DFT results

When the reaction SiH3Cl → SiH3* + Cl* (opening one of the surface's Si-O bonds) on dehydrated a-SiO2 (1.4 free OH nm⁻², strained and exposed Si) (A = 1.45 nm² per cell) is calculated with optB88-vdW//r²SCAN+rVV10 (remark: r2SCAN+rVV10 missed its lab check on barriers; an unconfirmed saddle; one patch of a glass that a learned potential made; the slab has a lower form), the activation barrier relative to the adsorbed state is 0.36 eV and the transition-state energy relative to the separated reactants is -0.20 eV.
We ran RPBE//r²SCAN+rVV10 on the etch step (*Si)2(*SiF)SiF + HF(g) → (*Si)(*SiF)SiF2 + *SiH (HF breaking the Si-Si back bond; doped with P; P in place of a subsurface Si, two bonds from the site) on dimerized Si(100)-(2×1) with one terminal Si-F bond per dimer atom (simulation cell of 1.18 nm²) (remark: r2SCAN+rVV10 missed its lab check on barriers; a state is metallic, and so sensitive to the k-mesh; for very heavy doping, and the dopant's effect is uncertain by about 0.1 eV) and found that its Ea (from the adsorbed state) is 1.59 eV, its transition-state energy relative to the separated reactants is 1.59 eV and its activation energy of the reverse reaction is 1.67 eV.